β-CSi, carbon vacancy paired with a phosphorus-for-silicon substitution (V_C–P_Si), 3C polytype, charge 0, spin 1/2, about Cs symmetry, nucleus: Si with 4 C at 1.88 to 1.89 Å, 3.05 Å from the atom with the most spin, mean of 2 alike by DFT-HSE06 (remark: the isotropic part lacks core polarization) => ²⁹Si isotropic hf coupling (A_xx + A_yy + A_zz)/3 -19.5 MHz, silicon-29 dipolar hyperfine coupling constant (A∥ − A_iso)/2 -1.64 MHz